Computed values

| crystal | system | theory | remark | quadrupole coupling C_Q of ¹⁷O [MHz] | field-gradient asymmetry η |
|---|---|---|---|---|---|
| amorphous InGaZnO₄ (a-InGaZnO₄) | O atom (bonded to 2 In and 1 Ga; 3.94 Å from the defect) at an O vacancy (charge 0; the missing O was bonded to 2 In and 1 Zn; nearest metals In at 1.8 Å, In at 1.8 Å, Zn at 2.9 Å, Zn at 3.4 Å and Ga at 3.6 Å) | DFT-r2SCAN | such values missed their lab check; a learned potential made the glass | 5.27 | 0.39 |